DD-r2SCANH with spin-orbit coupling predicts that InSe (indium selenide) (space group I4/m) has an excess of the least direct gap over the band gap by DD-r2SCANH of 0.04 eV.

DD-r2SCANH with spin-orbit coupling gives Mg₂NbN₃ (magnesium niobium nitride) (space group Ama2) an excess of the least direct gap over the band gap by DD-r2SCANH of 0.00 eV.

DD-r2SCANH with spin-orbit coupling predicts that chalcopyrite AlCuS₂ has an excess of the least direct gap over the band gap by DD-r2SCANH of 0.00 eV.

DD-r2SCANH gives B₂S₃ (space group I2₁3) an excess of the least direct gap over the band gap by DD-r2SCANH of 0.10 eV.